Calculated properties

Calculations on the (110) surface of Ir4CoAl5 [P4/mmm] (8.4 Å film) with HSE12s (remark: doubtful: it includes the strain energy of another functional's geometry) yield a surface energy σ of 2.2 J/m^2.
With PET-MAD-S 1.6 (machine-learned potential), we obtain for the (001) surface of Mo2Rh2Pt5 [#12] (15.6 Å thick film) a surface energy σ of 2.9 J/m^2.
With HSE, we obtain for the (10-10) surface of Mg6Ir2Rh [#164] (7.8 Å thick film) (remark: doubtful: it includes the strain energy of another functional's geometry) a surface energy σ of 1.6 J/m^2.
Calculations on the (100) surface of CrGeO4 [#109] (9.3 Å thick film) with r²SCAN yield a surface energy σ of 1.0 J/m^2.
Calculations on the (110) surface of Ca5Ag4Zn [#123] (7.8 Å thick film) with MACE-MPA-0 (machine-learned potential) yield a surface energy σ of 0.5 J/m^2.
Calculations on the (11-20) surface of Y2CN2O2 [#164] (5.5 Å thick film) with GGA-PBEsol yield a surface energy σ of 1.1 J/m^2.
With GGA-PBEsol, we obtain for the (11-20) surface of In2PAs [#187] (3.9 Å thick film) a surface energy σ of 0.4 J/m^2.
With HSEsol, we obtain for the (11-20) surface of Fe2CoNi3 [#164] (6.2 Å thick film) (remark: doubtful: it includes the strain energy of another functional's geometry) a surface energy σ of 2.0 J/m^2.
Calculations on the (110) surface of PdAuSn [I4mm] (12.5 Å film) with OFR2 (remark: doubtful: it includes the strain energy of another functional's geometry) yield a surface energy σ of 0.6 J/m^2.
Calculations on the (110) surface of TiIrCuAl [#216] (8.5 Å thick film) with vdW-DF-cx (remark: doubtful: it includes the strain energy of another functional's geometry) yield a surface energy σ of 2.3 J/m^2.
With HSE, we obtain for the (100) surface of Ba2Sc2Sb2P [#139] (12.3 Å thick film) (remark: doubtful: it includes the strain energy of another functional's geometry) a surface energy σ of 0.6 J/m^2.
Calculations on the (010) surface of CaCuIn2 [#63] (10.6 Å thick film) with BLYP (remark: doubtful: it includes the strain energy of another functional's geometry) yield a surface energy σ of 0.3 J/m^2.
Calculations on the (10-10) surface of LaIrSb [#189] (6.5 Å thick film) with r²SCAN yield a surface energy σ of 0.9 J/m^2.
Calculations on the (100) surface of BeZn2Te3 [#44] (4.2 Å thick film) with HSE12 (remark: doubtful: it includes the strain energy of another functional's geometry) yield a surface energy σ of 0.2 J/m^2.
With BEEF-vdW, we obtain for the (010) surface of LaIrIn2 [#63] (5.1 Å thick film) (remark: doubtful: it includes the strain energy of another functional's geometry) a surface energy σ of 0.9 J/m^2.
Calculations on the (110) surface of Hf2AgCu [P4mm] (7.0 Å film) with GAM (remark: doubtful: it includes the strain energy of another functional's geometry) yield a surface energy σ of 2.0 J/m^2.